AgBiSCl2 [Cmcm] was studied in DFT (r2SCAN), where its wavenumber of the most intense infrared band equals 82 cm⁻¹, its band strength A of the most intense IR absorption equals 403 km/mol, its summed IR intensity ΣI_IR equals 1436 km/mol and its maximum polar LO phonon wavenumber equals 310 cm⁻¹.
Electrons in Ca3SiO4Br2 [P-1] was studied in HSE06+SOC, where its (S²σ/τ)_max at T = 300 K equals 2.5 ×10¹⁰ W/(m K² s), its (S²σ/τ)_max at T = 600 K equals 7.2 ×10¹⁰ W/(m K² s) and its (S²σ/τ)_max at T = 900 K equals 14 ×10¹⁰ W/(m K² s).
Within r2SCAN+SOC, electrons as charge carriers in LuBiO₂ [R3̄m] (remark: The undoped crystal's own electrons and holes change the coefficient by 10 μV/K or more up to 10²¹ per cm³ at 300 K, up to 10²¹ at 600 K and up to 10²¹ at 900 K, and the second set's often at heavier doping and lower temperature too. Those values, of which some even have their sign reversed, hang on the overlap, and on giving electrons and holes the same relaxation time. r2SCAN can close a real gap. HSE06 gives these bands no gap) is found to have an absolute Seebeck coefficient S(T = 900 K) at doping level N = 1e+18 cm⁻³ of -2 μV K⁻¹, an absolute Seebeck coefficient S(T = 900 K) at doping level N = 1e+19 cm⁻³ of -2 μV K⁻¹, an absolute Seebeck coefficient S(T = 900 K) at doping level N = 1e+20 cm⁻³ of -2 μV K⁻¹ and an absolute Seebeck coefficient S(T = 900 K) at doping level N = 1e+21 cm⁻³ of -1 μV K⁻¹.
Within HSE06+SOC, p-type conduction in BaP₁₀ [Cmc2₁] is found to have a (S²σ/τ)_max at T = 300 K of 11 ×10¹⁰ W/(m K² s), a (S²σ/τ)_max at T = 600 K of 18 ×10¹⁰ W/(m K² s) and a (S²σ/τ)_max at T = 900 K of 23 ×10¹⁰ W/(m K² s).